Computed values

Calculations on lithium strontium gallium phosphide (LiSrGaP₂) (I4̄m2) (+1% strain applied along the [110] axis) with SevenNet-l3i5 (machine-learned potential) yield a strain energy of 0.345 meV atom⁻¹ and a tension-positive uniaxial stress of 0.539 GPa.

With DFT-r2SCAN, we obtain for AuTe₂I (Pmma) (+1% strain applied along the [001] axis) a strain energy of 0.352 meV atom⁻¹ and a tension-positive uniaxial stress of 0.365 GPa.

With rigid-ion Morse (force field), we obtain for thortveitite (Sc₂Si₂O₇) (C2/m) (ε_biax = -1% in the (001) plane) a strain energy of 1.719 meV atom⁻¹ and a mean in-plane stress (negative in compression) of -2.425 GPa.

With DFT-r2SCAN, we obtain for CdHgZnTe3 (Imm2) (+3% biaxial strain in the (001) plane, other dimensions held) (remark: doubtful) a strain energy of 15.30 meV atom⁻¹.

Calculations on scandium titanium carbide (ScTi₃C₄) (Cmmm) (biaxially strained by +3% in the (010) plane, cell otherwise fixed) with PET-MAD-S 1.6 (machine-learned potential) yield a strain energy of 30.50 meV atom⁻¹ and a mean in-plane stress (negative in compression) of 13.94 GPa.

With Stillinger-Weber (force field), we obtain for mercury sulfide (HgS) (P6₃mc) (ε_biax = -1.5% in the (101̄0) plane) a strain energy of 3.680 meV atom⁻¹ and a mean in-plane stress (negative in compression) of -1.573 GPa.

With Buckingham (force field), we obtain for titanium oxide (TiO₂) (Fd3̄m) (ε_biax = -1.5% in the (110) plane) a strain energy of 2.404 meV atom⁻¹ and a mean in-plane stress (negative in compression) of -0.981 GPa.

With PET-OMAD-S (machine-learned potential), we obtain for GeSiN₂O (P2₁) (uniaxial [010] strain of +2%, laterally clamped) a strain energy of 4.436 meV atom⁻¹ and a tension-positive uniaxial stress of 5.383 GPa.